- the aqueous cleavage of the In-O bond of In(OH)2(H2O)-OIn(OH)2(H2O) (a cluster model of In2O3) by water, 3 further explicit waters, in pure water, hydrolysis: LC-ωPBE-D3(BJ)/SMD//B3LYP-D4 (remark: this method missed its lab check; the change with temperature is unreliable; the metal has fewer neighbors than in many solids, so may react far more easily than its film; the metal may hold too few waters; ωB97M-V's barriers on metals are below measured ones; forms with a further bridge, which can be much lower, were left out) log10 of the per-bond transition state theory rate in s⁻¹ at 80 °C in pure H2O 6.9, log10 of the per-bond transition state theory rate in s⁻¹ at 160 °C in pure H2O 7.9
- an O vacancy near the interface of Al2O3 on 4H-SiC(0001), 0.8 Å into the amorphous Al2O3 from interface 1, the Si face, (0001), of 4H-SiC against Al2O3, at a site bonded to 1 Al + 1 Si: HSE (remark: one site in one model) net spin magnetic moment in charge state +2 0.00 μB, shortest Si–Al separation across the vacancy, charge state +2 3.98 Å
- the gas-phase protolysis MoO2Br2 + HCOOH → MoO2(HCOO)Br + HBr: transition-state theory with Eckart tunneling on ωB97M-V//ωB97X-D3(BJ) (remark: this method missed its lab check on rates) log₁₀[k∞(100 °C)/(cm³ molec⁻¹ s⁻¹)] -20.2, log₁₀[k∞(200 °C)/(cm³ molec⁻¹ s⁻¹)] -19.0, log₁₀[k∞(300 °C)/(cm³ molec⁻¹ s⁻¹)] -18.2, log₁₀[k∞(400 °C)/(cm³ molec⁻¹ s⁻¹)] -17.6
- Ru(0001), with a quarter layer of O in hcp hollows (2×2), N atom (bonded to 2 C and Si) of intact adsorbed SiH3(NiPr2), coverage 0.99 per nm²: r2SCAN ΔSCF on r2SCAN+rVV10 geometries (remark: not checked against measurements; at best metastable, as a reacted form is lower) initial-state part of the N 1s shift (relative to N bonded to 2 C and Si in gaseous SiH3(NiPr2), after adding the adsorbate-free surface's work function) 1.40 eV
- gas-phase dissociation SiEt3⁻ → SiEt2 + C2H5⁻: ωB97M-V//ωB97X-D3(BJ) (remark: not checked against measurements) energy change on dissociation at 0 K 3.70 eV
- rhombohedral GaInZnO4 (space group No. 160), Y substitutional on Ga (Y_Ga), under the most favourable growth conditions for the dopant, Δμ_Y = -8.16 eV and Δμ_Ga = -3.76 eV relative to the elemental phases: r2SCAN with HSE06 band edges (remark: not checked against measurements) formation energy (charge 0, Fermi level at VBM) 1.21 eV, defect formation enthalpy with the Fermi energy at midgap 1.21 eV
- amorphous In-Ga-Zn-O (In:Ga:Zn = 3:1:2), O atom (bonded to 4 In at 2.08 to 2.23 Å), defect-free quenched configuration #2: LAK on r2SCAN geometries (remark: such values missed their lab check; a learned potential made the glass) ¹⁷O quadrupole coupling C_Q (eQV_zz/h) 1.14 MHz
- gaseous CrS2⁻, quartet, anion of: chromium disulfide: ωB97X-D3(BJ) charge on the Cr atom from Hirshfeld population analysis (HPA) 0.23 e, Hirshfeld charge per S atom -0.61 e, Cr Hirshfeld spin population 3.55, Hirshfeld spin population on each S atom -0.27